First-principles data

[r²SCAN] LuPb2 (I4/mmm, no. 139), no spin: density ρ = 11.68 g cm⁻³, cohesive energy (E_coh) = 3.51 eV/atom, density of states at the Fermi energy = 0.86 per eV per atom
[r²SCAN] barium difluoride (BaF2) (P4/nmm, no. 129): density ρ = 5.36 g cm⁻³, energy relative to the most stable decomposition products = 57 meV per atom, cohesive energy (E_coh) = 5.39 eV/atom [experimental value: BaF2 (Fm-3m): cohesive energy = 366.7 kcal/mol; BaF2 (fluorite, Fm-3m): density = 4.886 g/cm³ (298 K, X-ray density)]
[r²SCAN] MgNb2Si2 (P4/mbm), no spin: density ρ = 5.52 g cm⁻³, cohesive energy (E_coh) = 5.25 eV/atom, density of states at the Fermi energy = 0.59 per eV per atom
[GGA-PBE] U4Ge2C3 (P4/mmm): density ρ = 12.38 g cm⁻³, cohesive energy (E_coh) = 6.36 eV/atom, density of states at the Fermi energy = 1.501 per eV per atom